r2SCAN ΔSCF on r2SCAN+rVV10 geometries run on clean amorphous InGaZnO4 surface, surface Ga atom (bonded to 4 O, and to N of the adsorbate; 2.0 Å below the adsorbate-free surface's top heavy atom) beside intact adsorbed Zr(NMe2)4, coverage 0.86 per nm² (remark: its lab check passed, but had no case like this; one small patch, and a learned potential made the glass; partly dissociated, with a bond stretched by over 18%; its calibration, in a metal, may not carry over) finished: EB(Ga 2p3/2) (adsorbate-free surface E_vac = 0, calibrated to one experimental line) = 1123.02 eV